With r2SCAN+D3(BJ), we obtain for Sn₅SiAs₆ in Cm a formation energy of -0.1 eV/atom.